Computed values

Formula; Symmetry; Case; Theory; Remark; Result; measured
Li2O3; C2/m, #12; -; SevenNet-l3i5 (machine-learned potential); without LO-TO splitting; maximum zone-center phonon frequency (no LO-TO splitting) 1162 cm^-1; -
CdTe; P6_222, #180; -; GW (G₀W₀@PBE); -; calculated energy band gap 0.66 eV; CdTe (phase not stated): band gap = 1.44 eV (298 K, one of two polymorphs)
zinc-blende Si0.5Ge0.5; -; -; RPBE; -; atomic volume 22.6 Å³/atom; -
ordered Mg0.5Zn0.5Se; P4/mmm, #123; -; AM05; -; calculated energy band gap 0.00 eV; -
ZrWSi2; Pmmm, #47; -; PBE; -; "density of states within about 0.2 eV of the Fermi energy 0.555 states/eV per atom; ⟨vF⟩ 5.475 10⁵ m/s"; -
Pb2SnTiO6; P4mm; -; SevenNet-l3i5+D3(BJ) (machine-learned potential); -; atomic volume 13.4 Å³/atom; -
MnMoCN; P-6m2; +1.12% shear strain between [0001] and [1-100]; PBE; -; net spin moment 0.58 Bohr magnetons per atom; -
Mn2SO4; P2/c, #13; -; revPBE; -; net spin moment 1.43 Bohr magnetons per atom; -
NbW3S8; Pmm2; -; GFN1-xTB (tight binding); -; atomic volume 16.9 Å³/atom; -
MoReS2Se2; P3m1, #156; -; r2SCAN+rVV10; -; N(EF) 0.506 states/eV per atom; -
AlBN2; Pmma, #51; -; rev-vdW-DF2; -; first-shell N bond distance (max.) 1.544 angstrom; -
BaCaSn2O6; Amm2, #38; -; MACE-MPA-0 (machine-learned potential); -; formation energy per atom -2.29 eV/atom; -
anti-NiAs-type NbN; -; biaxially strained by +1% in the (0001) plane; r2SCAN; -; "density of states within about 0.2 eV of the Fermi energy 0.184 states/eV per atom; ⟨vF⟩ 4.650 10⁵ m/s; strain energy 4.747 meV atom⁻¹; mean in-plane stress (negative in compression) 7.259 GPa"; -
MnCoNi2; Pmmm, #47; +0.5% [100] uniaxial strain; PBEsol; -; atomic volume 10.7 Å³/atom; -
InI; Pm-3m, #221; -; PBE; -; "ρ 5.309 g/cm³; average nearest-neighbor distance 3.662 angstrom; lattice parameter a 4.228 angstrom; average In-site bond length (8 nearest neighbors) 3.662 angstrom"; InI (phase not stated): density = 5.32 g/cm³ (orthorhombic)
pilsenite (Bi4Te3); R-3m, #166; -; PBEsol; -; formation energy per atom -0.16 eV/atom; -
TiNbC2; Fd-3m; -; PBEsol; -; "density of states within about 0.4 eV of the Fermi energy 0.314 states/eV per atom; energy relative to the R-3m ordering 0.089 meV atom⁻¹"; -
chalcopyrite ZnGeP2; I-42d, #122; -; PBE; -; calculated energy band gap 1.15 eV; band gap = 2.2 eV (chalcopyrite, 298 K)
LiAgNb2O6; R3, #146; biaxially strained by +1.2% in the (0001) plane; PET-OMAD-S (machine-learned potential); -; atomic volume 12.3 Å³/atom; -
Cd2AgAl; F-43m, #216; -; PBE; doubtful: the cell is unstable against strain in DFT; "C11 33.38 GPa; C12 67.43 GPa; C44 -9.09 GPa"; -
Si8C7Ge; Pm; +2.25% uniaxial strain along [001]; r2SCAN; -; calculated energy band gap 0.00 eV; -
RbPt2S3; R-3m; -; r2SCAN; -; electron band mass 0.50 m_e; -
Co2NiSi6; Immm, #71; P = 15 GPa; PBE; -; calculated energy band gap 0.00 eV; -
InAlO3; C2/m, #12; +1.5% [001] uniaxial strain; PBEsol; -; atomic volume 11.9 Å³/atom; -
ordered Ge0.1Si0.9; R3m, #160; -2% [1-100] uniaxial strain; PBE; -; "lattice parameter c 47.70 angstrom; ρ 2.639 g/cm³; average nearest-neighbor distance 2.355 angstrom; shortest center-to-vertex distance in the Ge coordination polyhedron 2.373 angstrom; first-shell Ge bond distance (max.) 2.421 angstrom; average Poisson strain 0.416 %"; -
SnSeTe; P3m1, #156; P = 2 GPa; PBE+D3(BJ); -; "ρ 6.895 g/cm³; average nearest-neighbor distance 2.857 angstrom; average Sn-site bond length (6 nearest neighbors) 2.876 angstrom"; -
ordered AlAs0.5Sb0.5; C222, #21; uniaxially strained by -4.5% along [100], zero transverse strain; PBEsol; -; "strain energy 15.59 meV atom⁻¹; uniaxial tensile stress (negative in compression) -4.282 GPa"; -
ordered Cd0.5Zn0.5Te; P3m1, #156; +0.75% [11-20] uniaxial strain; PBEsol; -; minimum optical phonon frequency ω_min at the Γ point (imaginary modes negative) 32.48 cm^-1; -
FeCr2S2Se2; C2/m, #12; +1.6% biaxial strain in (001), no Poisson relaxation; vdW-DF-C09; -; "density of states within about 0.2 eV of the Fermi energy 0.549 states/eV per atom; spin polarisation near the Fermi level 88.67 %; maximum site-projected spin moment 3.085 μB"; -
VAlO3; R32, #155; biaxially strained by +0.5% in the (0001) plane; PBEsol; doubtful: the average over energy may be far from the value at the Fermi level itself, and can even change the other way; density of states within about 0.2 eV of the Fermi energy 0.493 states/eV per atom; -
tetragonal PbTiO3; -; +1% [001] uniaxial strain; LAK; -; calculated direct gap Eg,dir 2.915 eV; -
Mo3ReS8; P-6m2, #187; biaxially strained by +0.8% in the (0001) plane; PBE+D3(BJ); -; out-of-plane strain normal to (0001) -0.370 %; -